crystal	symmetry	system	theory	result
ReVS3Se	P3m1, no. 156	same cell size and shape as WReS3Se	r2SCAN+D3(BJ)	average nearest-neighbor distance ⟨dNN⟩ 2.388 Å; mean V-site bond distance (CN = 6) 2.351 Å
Ta5Ge	Cmmm	on the lattice of Ta5Sn	r²SCAN	average nearest-neighbor distance ⟨dNN⟩ 2.848 Å; mean Ge-site bond distance (CN = 14) 3.061 Å
BiSr2I	R-3m, no. 166	same cell size and shape as Ca2BiI	r²SCAN	average nearest-neighbor distance ⟨dNN⟩ 3.250 Å; mean Sr-site bond distance (CN = 6) 3.306 Å
In2Al2NP3	Amm2	on the lattice of In2Al2NAs3	r²SCAN	average nearest-neighbor distance ⟨dNN⟩ 2.280 Å; mean P-site bond distance (CN = 4) 2.501 Å
ordered Mg0.2Hg0.8Se	R3m, no. 160	same cell size and shape as MgCd4Se5	r²SCAN	average nearest-neighbor distance ⟨dNN⟩ 2.630 Å; mean Hg-site bond distance (CN = 4) 2.656 Å
hexagonal Sb2Te	-	+3% (0001) biaxial strain, out-of-plane dimension fixed	r2SCAN+D3(BJ)	average nearest-neighbor distance ⟨dNN⟩ 3.021 Å; shortest bond length from Te to its first coordination sphere 3.041 Å; longest Te–neighbour distance in the first coordination sphere 3.209 Å
GaGeIO6	P312, no. 149	same cell size and shape as GaPbIO6	r²SCAN	average nearest-neighbor distance ⟨dNN⟩ 1.986 Å; mean Ge-site bond distance (CN = 6) 2.516 Å
CdPtH6	R-3	on the lattice of PdPtH6	r²SCAN	average nearest-neighbor distance ⟨dNN⟩ 1.677 Å; mean Cd-site bond distance (CN = 6) 2.034 Å
SrPtH2	R-3m	on the lattice of BaPtH2	HSE06	average nearest-neighbor distance ⟨dNN⟩ 1.922 Å; mean Sr-site bond distance (CN = 6) 2.732 Å
ordered Al0.5In1.5GeS	C2, no. 5	same cell size and shape as AlIn3Si2S2	HSE06	average nearest-neighbor distance ⟨dNN⟩ 2.455 Å; mean Ge-site bond distance (CN = 4) 2.543 Å
NaAg2GaCl6	R3	on the lattice of NaAg2InCl6	r²SCAN	average nearest-neighbor distance ⟨dNN⟩ 2.501 Å; mean Ga-site bond distance (CN = 6) 2.405 Å
Cu	-	+3.6% [001]/[110] shear strain	r²SCAN	average nearest-neighbor distance ⟨dNN⟩ 2.498 Å; shortest bond length from Cu to its first coordination sphere 2.498 Å; longest Cu–neighbour distance in the first coordination sphere 2.562 Å
SnHfO4	I-4m2, no. 119	+1.6% (110) biaxial strain, out-of-plane dimension fixed	r²SCAN	average nearest-neighbor distance ⟨dNN⟩ 2.070 Å; shortest bond length from Hf to its first coordination sphere 2.073 Å; longest Hf–neighbour distance in the first coordination sphere 2.147 Å
CaCo3SnGe	P-6m2	on the lattice of CaRh3SnGe	PBEsol	average nearest-neighbor distance ⟨dNN⟩ 2.617 Å; mean Co-site bond distance (CN = 8) 2.696 Å
AuKO2	Cmcm, no. 63	+1.5% (001) biaxial strain, out-of-plane dimension fixed	r²SCAN	average nearest-neighbor distance ⟨dNN⟩ 2.185 Å; shortest bond length from O to its first coordination sphere 2.009 Å; longest O–neighbour distance in the first coordination sphere 2.013 Å
Cr3Si-type PtV3	-	+1.5% strain along [110], no Poisson relaxation	r²SCAN	average nearest-neighbor distance ⟨dNN⟩ 2.470 Å; shortest bond length from V to its first coordination sphere 2.392 Å; longest V–neighbour distance in the first coordination sphere 2.967 Å
Ni4Pt	I4/m, no. 87	-4.5% strain along [110], no Poisson relaxation	r²SCAN	average nearest-neighbor distance ⟨dNN⟩ 2.416 Å; shortest bond length from Pt to its first coordination sphere 2.462 Å; longest Pt–neighbour distance in the first coordination sphere 2.539 Å
YCaSeS	R3m, no. 160	+2.4% [0001]/[1-100] shear strain	r²SCAN	average nearest-neighbor distance ⟨dNN⟩ 2.795 Å; shortest bond length from Se to its first coordination sphere 2.860 Å; longest Se–neighbour distance in the first coordination sphere 2.946 Å
MgAg2GeS4	P-42m	on the lattice of MgAg2SnS4	r²SCAN	average nearest-neighbor distance ⟨dNN⟩ 2.383 Å; mean Ge-site bond distance (CN = 4) 2.266 Å
Sr3BPO3	P63/mmc, no. 194	same cell size and shape as Ba3BPO3	r²SCAN	average nearest-neighbor distance ⟨dNN⟩ 2.126 Å; first-shell ⟨d⟩ at the Sr site 2.695 Å
SrCa2NAs	P4/mmm	on the lattice of SrCa2NSb	HSE06	average nearest-neighbor distance ⟨dNN⟩ 2.674 Å; mean As-site bond distance (CN = 12) 3.519 Å
Al3FeMn2	P4/mmm, no. 123	+4.5% [001]/[110] shear strain	PBEsol	average nearest-neighbor distance ⟨dNN⟩ 2.435 Å; shortest bond length from Al to its first coordination sphere 2.388 Å; longest Al–neighbour distance in the first coordination sphere 3.169 Å
In2CuAg3	Pm, no. 6	+0.75% [001]/[010] shear strain	r²SCAN	average nearest-neighbor distance ⟨dNN⟩ 2.854 Å; shortest bond length from Ag to its first coordination sphere 2.835 Å; longest Ag–neighbour distance in the first coordination sphere 3.112 Å
RbAs	Cmcm, no. 63	same cell size and shape as CsAs	r²SCAN	average nearest-neighbor distance ⟨dNN⟩ 3.124 Å; mean Rb-site bond distance (CN = 15) 4.105 Å